Calculated properties

Q: What does SevenNet-l3i5 (machine-learned potential) give for cubic TaRuCoZn in F-43m?
A: The volume is 14.0 Å³/atom.

Task: estimate the r2SCAN result for cubic Fr2MoCuI6 in Fm-3m (at 0.5 GPa) (remark: not the ground state).
Answer: computed band gap 0.65 eV

Task: estimate the r2SCANh result for tetragonal ordered Cs0.5K0.5MgSb0.25As0.75 in I4mm.
Answer: volume 30.8 Å³/atom

Q: What does HSE06 give for cubic AgBC4P4 in P-43m?
A: The computed band gap is 3.99 eV.

Q: What does r2SCAN give for cubic silicon in Ia-3 (shear strain of +5.4% between the [001] and [110] directions)?
A: The energy relative to the unstrained cell is 12.30 meV/atom and the shear stress is 3.993 GPa.

Task: estimate the RPA@r2SCAN result for ZrPdAg in I4mm.
Answer: energy of formation -0.48 eV/atom

Task: estimate the N12 result for tetragonal lead(IV) sulfide in I4/mcm (remark: without LO-TO splitting).
Answer: top optical phonon 499 cm-1

Q: What does PBEsol give for tetragonal Sr2Ca2SbBiO in I4mm (+2% uniaxial deformation along [001])?
A: The volume is 27.7 Å³/atom.

Task: estimate the PBEsol result for tetragonal CsK2OCl in P4/mbm.
Answer: bulk modulus 20 GPa

Task: estimate the GW (G0W0 from HSE06) result for trigonal GaAlBP3 in P3m1 (biaxially strained by +1.5% in the (0001) plane, cell otherwise fixed).
Answer: computed smallest direct gap 2.099 eV

Task: estimate the PBEsol result for Ag2POF5 in Imm2.
Answer: volume 16.1 Å³/atom

Q: What does HSE06+D3(BJ) give for monoclinic HfZrSnS6 in Cm (under biaxial strain of +2% in the (001) plane)?
A: The computed smallest direct gap is 1.708 eV, the energy relative to the unstrained cell is 8.772 meV/atom and the mean in-plane stress, positive in tension is 3.155 GPa.

Q: What does PBEsol give for hexagonal YRuAl in P-6m2?
A: The elastic Debye temperature is 297.9 K.

Q: What does HSE06 give for tetragonal K2LiIrCl6 in I4/m?
A: The computed band gap is 3.23 eV.

Q: What does EAM (force field) give for trigonal CoNi3Cu2 in P3m1?
A: The bulk modulus is 151 GPa.

Q: What does MACE-MPA-0 (machine-learned potential) give for rhombohedral ordered GaP0.5Sb0.5 in R3m (biaxially strained by +2.4% in the (0001) plane, cell otherwise fixed)?
A: The energy relative to the unstrained cell is 11.71 meV/atom and the mean in-plane stress, positive in tension is 2.970 GPa.

Task: estimate the r2SCAN result for WMoPt2 in P4/mmm.
Answer: resistivity times mean free path, ρλ (in the basal plane) 11.27 10⁻¹⁶ Ω m², resistivity times mean free path, ρλ (along c) 9.703 10⁻¹⁶ Ω m² and energy relative to the Pmm2 structure 72.17 meV/atom

Q: What does PBEsol give for monoclinic Bi2GaO4F in C2/m?
A: The hole mass (harmonic mean over directions) is 1.053 m_e, the shear modulus (Hill average) is 39.33 GPa, the Young's modulus (Hill average) is 104.5 GPa, the Poisson's ratio (Hill average) is 0.329 and the longitudinal speed of sound in a polycrystal is 4.098 km/s.

Task: estimate the PBEsol result for hexagonal VMo2AlC2 in P63/mmc (in the TiMo2AlC2 lattice).
Answer: density of states within about 0.4 eV of the Fermi level 0.638 states/eV per atom

Task: estimate the MACE-MPA-0 (machine-learned potential) result for tetragonal FeCu5Pt2 in I4/mmm (remark: not the ground state; doubtful: the cell and its end members may not have kept one structure).
Answer: energy of mixing from Fe3Pt and Cu3Pt in the Pm-3m structure 44.35 meV/atom

Q: What does LDA give for rhombohedral ordered PbCdS1.5Se0.5 in R-3m (shear strain of +1.2% between the [1-100] and [0001] directions)?
A: The computed band gap is 0.30 eV.

Q: What does r2SCAN give for monoclinic Ag2TiCrS4 in P2/m (remark: doubtful)?
A: The energy of formation is -0.90 eV/atom.

Task: estimate the PBEsol result for tetragonal Cu2AuSbSe4 in I-42m.
Answer: energy of formation -0.08 eV/atom

Task: estimate the PET-OMat-S (machine-learned potential) result for Ir7Ga in Fm-3m.
Answer: energy of formation -0.07 eV/atom